First-principles data

crystal  symmetry  functional  E_f [eV per atom]
CaErTe2  R-3m  r2SCAN+rVV10  -1.67
ZrVO4  P2/c  r²SCAN  -3.17
LaYO2(O2)  Cm  r²SCAN  -3.17
BaSb2  P21/m  r²SCAN  -0.90
MnCo3Ge2  P-3m1  r²SCAN  -0.16
La2Fe2S5  Cmc21  r²SCAN  -1.62
Mg2GaSbN4  Pc  r2SCAN+rVV10  -0.63
rock-salt YTe  Fm-3m  r2SCAN+rVV10  -1.54
NaCuO  I4/mmm  r2SCAN+U  -1.16
CaGaGe  P63/mmc  r²SCAN  -0.62
RaSrZr2O6  P4/mmm  r2SCANh  -3.55
ordered In0.5Al0.5N  Pmc21  HSE06  -0.68
V7Rh  Im-3m  r²SCAN  -0.19
NbTeSe  P63mc  vdW-DF3-opt2  -0.65
Nd6MgS8  Fm-3m  r2SCAN+rVV10  -2.27
PbS2  R-3m  r2SCAN+rVV10  -0.09